First-principles data

## (010)-oriented Ga₂InAsSb₂ surface (Cm), 8.6 Å thick film
PBEsol results
ionization potential (IP): 4.7 eV

## (100)-oriented ordered Cd₀.₂Zn₀.₈S surface (Imm2), 7.7 Å thick film
PBEsol results
ionization potential (IP): 6.1 eV

## (100)-oriented Sc₂YN₃ surface (Pmmn), 6.5 Å thick film
r2SCAN results
ionization potential (IP): 3.2 eV

## CuSbS2 (C2/c), (001) surface, 8.0 Å film
MS-B86bl results
ionization potential (IP): 4.4 eV
expt.: CuSbS2 (Pnma): ionisation energy 4.98 eV (thermally treated, after in vacuo surface cleaning, residual Na and oxide, XPS)

## Sn₃TiS₃Se₅ (Pm), sheet, 2L
rVV10 results
remark: doubtful
ionization potential (IP): 6.3 eV

## (110)-oriented AgLuCs₂F₆ surface (Fm-3m), 6.4 Å thick film
PBEsol results
ionization potential (IP): 6.1 eV

## (010)-oriented ordered PbS₀.₄Se₀.₂Te₀.₄ surface (C2/m), 8.7 Å thick film
GAM results
ionization potential (IP): 4.5 eV

## (110)-oriented CsIF surface (I4/mmm), 12.3 Å thick film
HSE06 results
ionization potential (IP): 5.9 eV

## (001)-oriented scheelite-type VErO₄ surface, 5.5 Å thick film
PBEsol results
ionization potential (IP): 6.9 eV

## GeBiSbTe₄ (C2/m), sheet, 2L
rev-vdW-DF2 results
ionization potential (IP): 4.9 eV

## (110)-oriented SnZn₂O₄ surface (Cmmm), 4.8 Å thick film
SCAN+rVV10 results
ionization potential (IP): 6.3 eV
expt.: SnZn2O4 (Fd-3m): ionisation energy 7.94 eV

## Cs2In2As2O (C2/m), (110) surface, 12.1 Å film
HSE06 results
ionization potential (IP): 3.6 eV

## VMg₂Br₆ (C2/m), sheet, 2L
LDA results
ionization potential (IP): 4.7 eV

## Co₄SrGe₆, (001) film, film thickness ~8 Å, plane indexed on the ordered lattice, Si replacing the outermost Ge atoms
PBEsol results
ionization potential (IP): 4.3 eV

## PbO (P212121), (001) surface, 13.0 Å film
PBEsol results
ionization potential (IP): 4.6 eV

## Bi₂BaO₄ (C2/m), sheet, number of layers: 1
HISS+SOC results
ionization potential (IP): 6.0 eV

## (110)-oriented SnSrS₂ surface (P2₁/m), 8.8 Å thick film
optB86b-vdW results
ionization potential (IP): 3.8 eV

## (001)-oriented MgCa₂O₃ surface (Immm), 14.6 Å thick film
LDA results
ionization potential (IP): 3.8 eV

## Hf4TiSSe9 (Cm), sheet, 2 layers
rVV10 results
ionization potential (IP): 5.6 eV

## WSeTe (Pmmn), sheet, number of layers: 1
optB86b-vdW results
ionization potential (IP): 5.0 eV

## In5P4Sb (Cm), (010) surface, 8.5 Å film
PBEsol results
ionization potential (IP): 5.1 eV

## PtSn₂S₄Se₂, sheet
rev-vdW-DF2 results
remark: doubtful
ionization potential (IP): 6.2 eV

## As₂O₃, sheet
LDA results
ionization potential (IP): 6.2 eV

## (11-20)-oriented Sn₂Pb₃Se₄Te surface (R3m), 4.3 Å thick film
PBEsol results
ionization potential (IP): 4.8 eV